Computed values

Compound  Symmetry  Functional  Result
VCrGaC  P-3m1, trigonal  r2SCAN meta-GGA  V 3d orbital occupancy per atom 3.9; centroid of the occupied V 3d PDOS (E_F = 0) -2.64 eV; Cr 3d orbital occupancy per atom 5.0; centroid of the occupied Cr 3d PDOS (E_F = 0) -2.53 eV; Ga 4s orbital occupancy per atom 1.1; centroid of the occupied Ga 4s PDOS (E_F = 0) -6.59 eV
NaAg2IrCl8  P2/m  r2SCAN+rVV10  Ag 4d orbital occupancy per atom 9.7; centroid of the occupied Ag 4d PDOS (E_F = 0) -2.80 eV; Ir 5d orbital occupancy per atom 7.2; centroid of the occupied Ir 5d PDOS (E_F = 0) -2.91 eV; Cl 3p orbital occupancy per atom 5.4; centroid of the occupied Cl 3p PDOS (E_F = 0) -2.82 eV